DFT results

r2SCAN+U gives Co8GaO4(PO4)3F4 [P1] a shear modulus of 49 GPa and a Young's modulus of 129 GPa. r²SCAN gives Hf2ZnN(0 4 1) [Cmcm] a γ_surf of 2.1 J m-2. r²SCAN predicts that Fe3GaGe2(0001) [P6/mmm] has a γ_surf of 1.6 J m-2. DD-r2SCANH with spin-orbit coupling predicts that ordered Ga0.2Al0.8Sb [Imm2] has an Eg^dir − Eg (DD-r2SCANH) of 0.29 eV. r2SCAN+rVV10 gives Ti2Ge [I4/mmm] a shear modulus of 67 GPa and a Young's modulus of 172 GPa. r²SCAN predicts that ScCoGe2 [Pbam] has a bulk elastic modulus of 116 GPa. r²SCAN predicts that hexagonal Mn3Ge(10-10) [P63/mmc] has an adsorption energy of intact H2O (r²SCAN) of -0.63 eV. r2SCAN+rVV10 predicts that a neutral Ga vacancy in Sc6GaTe3S2 [C2/m] has a total magnetic moment difference (cell with one vacancy minus perfect cell) of 0.00 μB. r2SCAN+D4 gives Bi2AsS2 [P-1] a bulk elastic modulus of 21 GPa. r²SCAN predicts that InIrO4 [P21/c] has a Wulff shape elongation of 1.42, an equilibrium crystal shape (ECS) flatness of 1.02, a fraction of the Wulff shape covered by the predominant {hkl} family of 56 %, a surface energy weighted by Wulff facet area fractions of 1.309 J m-2, an energy of formation of a 5 nm nanocrystal of -1.093 eV atom⁻¹ and a particle sphericity from the Wulff construction of 0.88. r2SCAN+rVV10 predicts that Zr2Ag3 [P4/nmm] has a bulk elastic modulus of 124 GPa. r2SCAN+rVV10 gives Ca8Bi5As [I-4] a bulk elastic modulus of 40 GPa.